Ti3SnO8 in P2 was studied in r2SCAN (remark: signs depend on the cell's orientation), where its piezoelectric stress coefficient (e14) equals -0.51 C/m², its piezoelectric stress coefficient (e16) equals 1.92 C/m², its piezoelectric stress coefficient (e21) equals 0.47 C/m², its piezoelectric stress coefficient (e22) equals 1.12 C/m², its piezoelectric stress coefficient (e23) equals 0.74 C/m² and its piezoelectric stress coefficient (e25) equals 0.01 C/m². TaSb3O8 in Pc was studied in r2SCAN (remark: signs depend on the cell's orientation), where its piezoelectric stress coefficient (e11) equals -0.13 C/m², its piezoelectric stress coefficient (e12) equals -0.09 C/m², its piezoelectric stress coefficient (e13) equals -0.06 C/m², its piezoelectric stress coefficient (e15) equals 0.55 C/m², its piezoelectric stress coefficient (e24) equals -0.58 C/m² and its piezoelectric stress coefficient (e26) equals 0.31 C/m². Within r2SCAN, AgTaWO6 in R3 (remark: signs depend on the cell's orientation) is found to have a piezoelectric stress coefficient (e11) of 0.13 C/m², a piezoelectric stress coefficient (e14) of -1.50 C/m², a piezoelectric stress coefficient (e15) of 6.44 C/m², a piezoelectric stress coefficient (e22) of 5.53 C/m², a piezoelectric stress coefficient (e31) of 1.66 C/m² and a piezoelectric stress coefficient (e33) of 2.73 C/m². Mg2VN3 in Cmc21 was studied in r2SCAN (remark: signs depend on the cell's orientation), where its piezoelectric stress coefficient (e15) equals 0.18 C/m², its piezoelectric stress coefficient (e24) equals 0.13 C/m², its piezoelectric stress coefficient (e31) equals 0.63 C/m², its piezoelectric stress coefficient (e32) equals 0.53 C/m² and its piezoelectric stress coefficient (e33) equals -1.72 C/m². BiPdSbO6 in P312 was studied in r2SCAN (remark: signs depend on the cell's orientation), where its piezoelectric stress coefficient (e14) equals 0.26 C/m² and its piezoelectric stress coefficient (e22) equals -0.59 C/m². Within r2SCAN, pirquitasite (Ag2ZnSnS4) in I-4 (remark: signs depend on the cell's orientation) is found to have a piezoelectric stress coefficient (e14) of 0.35 C/m², a piezoelectric stress coefficient (e15) of -0.02 C/m², a piezoelectric stress coefficient (e31) of 0.00 C/m² and a piezoelectric stress coefficient (e36) of 0.21 C/m². 3R-MoS2 in R3m was studied in r2SCAN+rVV10 and r2SCAN (remark: signs depend on the cell's orientation), where its piezoelectric stress coefficient (e15) equals 0.03 C/m², its piezoelectric stress coefficient (e22) equals -0.53 C/m², its piezoelectric stress coefficient (e31) equals 0.01 C/m² and its piezoelectric stress coefficient (e33) equals 0.09 C/m². Ag2GaAlSe4 in I-4 was studied in r2SCAN+rVV10 and r2SCAN (remark: signs depend on the cell's orientation), where its piezoelectric stress coefficient (e14) equals 0.33 C/m², its piezoelectric stress coefficient (e15) equals 0.00 C/m², its piezoelectric stress coefficient (e31) equals 0.01 C/m² and its piezoelectric stress coefficient (e36) equals 0.08 C/m². Li2GeO3 in Cmc21 was studied in r2SCAN (remark: signs depend on the cell's orientation), where its piezoelectric stress coefficient (e15) equals -0.16 C/m², its piezoelectric stress coefficient (e24) equals -0.22 C/m², its piezoelectric stress coefficient (e31) equals -0.27 C/m², its piezoelectric stress coefficient (e32) equals -0.39 C/m² and its piezoelectric stress coefficient (e33) equals 1.09 C/m². CuGaTeS in I212121 was studied in r2SCAN (remark: signs depend on the cell's orientation), where its piezoelectric stress coefficient (e14) equals 0.04 C/m², its piezoelectric stress coefficient (e25) equals 0.09 C/m² and its piezoelectric stress coefficient (e36) equals 0.05 C/m². ordered CdTe0.5Se0.5 in I-42d was studied in r2SCAN+rVV10 and r2SCAN (remark: signs depend on the cell's orientation), where its piezoelectric stress coefficient (e14) equals -0.15 C/m² and its piezoelectric stress coefficient (e36) equals -0.14 C/m². Within r2SCAN+rVV10 and r2SCAN, Au3NbTe2Se2 in Cmm2 (remark: signs depend on the cell's orientation) is found to have a piezoelectric stress coefficient (e15) of -0.13 C/m², a piezoelectric stress coefficient (e24) of 0.19 C/m², a piezoelectric stress coefficient (e31) of -0.10 C/m², a piezoelectric stress coefficient (e32) of 0.13 C/m² and a piezoelectric stress coefficient (e33) of 0.02 C/m². ordered FeSe1.5S0.5 in Pm was studied in r2SCAN (remark: signs depend on the cell's orientation), where its piezoelectric stress coefficient (e11) equals 0.03 C/m², its piezoelectric stress coefficient (e12) equals 0.18 C/m², its piezoelectric stress coefficient (e13) equals 0.06 C/m², its piezoelectric stress coefficient (e15) equals 0.05 C/m², its piezoelectric stress coefficient (e24) equals 0.04 C/m² and its piezoelectric stress coefficient (e26) equals 0.03 C/m². Within r2SCAN+rVV10 and r2SCAN, ordered Bi2Se1.5S1.5 in Pmc21 (remark: signs depend on the cell's orientation) is found to have a piezoelectric stress coefficient (e15) of 0.18 C/m², a piezoelectric stress coefficient (e24) of 0.23 C/m², a piezoelectric stress coefficient (e31) of -0.09 C/m², a piezoelectric stress coefficient (e32) of 0.10 C/m² and a piezoelectric stress coefficient (e33) of 0.26 C/m². Mn(IO3)2 in P21 was studied in r2SCAN and HSE06 (remark: signs depend on the cell's orientation), where its piezoelectric stress coefficient (e14) equals 0.08 C/m², its piezoelectric stress coefficient (e16) equals 0.66 C/m², its piezoelectric stress coefficient (e21) equals 0.63 C/m², its piezoelectric stress coefficient (e22) equals 0.91 C/m², its piezoelectric stress coefficient (e23) equals 0.74 C/m² and its piezoelectric stress coefficient (e25) equals 0.07 C/m². Within r2SCAN and HSE06, CrGeON in Pmc21 (remark: signs depend on the cell's orientation) is found to have a piezoelectric stress coefficient (e15) of 0.01 C/m², a piezoelectric stress coefficient (e24) of -0.19 C/m², a piezoelectric stress coefficient (e31) of 0.06 C/m², a piezoelectric stress coefficient (e32) of 0.42 C/m² and a piezoelectric stress coefficient (e33) of 0.80 C/m².